Simulation summary

## Sc3Mg2 (P4/mmm, no. 123)
r2SCAN results
maximum spin moment within an atomic sphere: 0.43 μB